DFT results

Formula  Symmetry  Functional  Heat of formation [eV per atom]
tetragonal PdRu3Y4  P4/mmm  r²SCAN  -0.48
CaAgZnF6  P42nm  r²SCAN  -2.65
monoclinic AmB3Eu4O10  Cm  r²SCAN  -3.06
trigonal Cl6HoMgRb  P-31c  r2SCAN+rVV10  -2.47
cubic La4P6Rh7  Im-3m  r²SCAN  -1.08
tetragonal P2PuS6  P42/m  r2SCAN+rVV10  -0.81
orthorhombic Cl3EuIn  Cmcm  r2SCAN+rVV10  -2.05
LaMgRhSn2  P4/nmm  r²SCAN  -0.75